First-principles data

TiVO$_{4}$ [Cmmm], +1.2% (100) biaxial strain / DFT (PBEsol) / lattice constant a: 6.413 Å / lattice constant b: 6.580 Å / lattice constant c: 2.911 Å / density: 4.402 g/cm³ / mean distance to the nearest neighbour: 1.931 Å / shortest distance from V to its first shell of neighbours: 1.930 Å
Cu$_{2}$MgSnS$_{4}$ [P-3m1] / DFT (PBE) / lattice constant a: 3.922 Å / lattice constant c: 14.00 Å / density: 3.547 g/cm³ / mean distance to the nearest neighbour: 2.248 Å / shortest distance from Sn to its first shell of neighbours: 2.692 Å / longest distance from Sn to its first shell of neighbours: 2.692 Å